Ni2B (nickel boride) (space group I4/mcm, tetragonal), plane: (0 0 1), along: 1 0 0
functional: r²SCAN
ideal shear strength on the (001) plane along the a axis: 18.8 GPa
shear strain at peak stress: 30 %

TaBeB (space group P-6m2), plane: (0 0 1), along: 1 0 0
functional: r²SCAN
ideal shear strength on the (001) plane along the a axis: 51.2 GPa
shear strain at peak stress: 30 %

NbWB2 (niobium tungsten boride) (space group I4_1md, tetragonal), plane: (0 0 1), along: 1 0 0
functional: r²SCAN
ideal shear strength on the (001) plane along the a axis: 33.2 GPa
shear strain at peak stress: 22 %

Ti2TaB6 (space group P6/mmm), plane: (0 0 1), along: 1 0 0
functional: r²SCAN
ideal shear strength on the (001) plane along the a axis: 44.4 GPa
shear strain at peak stress: 30 %